First-principles data

We ran LDA on r2SCAN+rVV10 geometries on a polar o-phase (Pca21) Hf0.5Zr0.5O2 (011) film with 8 layers of metal ions and vacuum on both sides (polar axis along c, alternating Hf and Zr planes, 4 H2O adsorbed per 37 Å² surface cell on each side) (remark: the same calculation in r2SCAN+rVV10 missed its lab check; includes the effect of the field from its faces' net charge; rough, as the bare film leaves this phase) and found that its reaction energy per H2O taken up by the bare film (negative if exothermic) is -1.386 eV. When a polar o-phase (Pca21) ZrO2 (011) film with 8 layers of metal ions and vacuum on both sides (polar c axis, +3% in-plane biaxial strain, 1 OH⁻ on the P+ face and 1 H⁺ on the P− face per 40 Å²) is calculated with one-shot HSE06 on r2SCAN+rVV10 orbitals and geometries (remark: not checked against measurements; includes the effect of the field from its faces' net charge; rough, as the bare film leaves this phase), the E_ads per charge pair put on the faces of the bare film by taking up H2O (negative if favourable) is -0.497 eV.